{"compound": "Zr₃TiN", "space_group": "R3̄m", "system": "Se_N, 1 of 7 replaced", "method": "LDA", "density of states within about 0.4 eV of the Fermi level [states/eV per atom]": 0.939}